PBEsol on r2SCAN geometries gives lithium diffusion via vacancies in IrAl (space group Pm-3m) (occupying the Ir lattice site, associated with a missing Ir atom) (remark: not checked against measurements; an upper bound; activation energies built on it missed their lab check) a migration barrier (in all three dimensions) of 4.62 eV and a top of the highest hop in which the guest moves (above the lowest guest-vacancy pair) of 1.77 eV.
optB86b-vdW on r2SCAN geometries predicts that lithium diffusion via vacancies in AuAl2 (space group Fm-3m) (occupying the Al lattice site, associated with a missing Al atom) (remark: not checked against measurements; activation energies built on it missed their lab check) has a migration barrier (in all three dimensions) of 1.03 eV and a top of the highest hop in which the guest moves (above the lowest guest-vacancy pair) of 0.57 eV.
DFT (PBEsol) gives diffusion of the interstitial B along the Σ3 (112)[1-10] symmetric tilt grain boundary in L12 Al3Sc (remark: not checked against measurements; a path might leave an antisite behind) a migration barrier (along [11-1]) of 1.96 eV, a migration barrier in the easiest direction minus the bulk's of -0.31 eV and a migration barrier in the easiest direction minus the bulk's, plus the segregation energy of -1.47 eV.
optB86b-vdW on r2SCAN geometries gives migration of the niobium interstitial in V2AlC (space group P63/mmc) (remark: not checked against measurements) a migration barrier (within the (001) plane) of 1.34 eV, a upper bound on the migration barrier (in all three dimensions) of 4.73 eV and a solution energy at the highest saddle (against bulk Nb) of 5.40 eV.
PBEsol on r2SCAN geometries gives yttrium diffusion via vacancies in PtAl2 (space group Fm-3m) (occupying the Al lattice site, associated with a missing Al atom) (remark: not checked against measurements; activation energies built on it missed their lab check) a migration barrier (in all three dimensions) of 1.04 eV and a top of the highest hop in which the guest moves (above the lowest guest-vacancy pair) of 0.05 eV.
PBEsol on r2SCAN geometries predicts that silver diffusion via vacancies in MoC (space group P-6m2) (occupying the Mo lattice site, associated with a missing Mo atom) (remark: not checked against measurements; activation energies built on it missed their lab check) has a migration barrier (within the (001) plane) of 3.46 eV, a upper bound on the migration barrier (in all three dimensions) of 3.80 eV and a top of the highest hop in which the guest moves (above the lowest guest-vacancy pair) of 2.66 eV.
DFT (r2SCAN) predicts that yttrium diffusion via vacancies in RhAl (space group Pm-3m) (occupying the Rh lattice site, associated with a missing Rh atom) (remark: not checked against measurements; an upper bound; activation energies built on it missed their lab check) has a migration barrier (in all three dimensions) of 3.76 eV and a top of the highest hop in which the guest moves (above the lowest guest-vacancy pair) of 1.85 eV.
optB86b-vdW on r2SCAN geometries predicts that vanadium diffusion via vacancies in WSi2 (space group I4/mmm) (occupying the W lattice site, associated with a missing W atom) (remark: not checked against measurements; an upper bound; activation energies built on it missed their lab check) has a migration barrier (within the (001) plane) of 6.48 eV, a upper bound on the migration barrier (in all three dimensions) of 8.78 eV and a top of the highest hop in which the guest moves (above the lowest guest-vacancy pair) of 5.81 eV.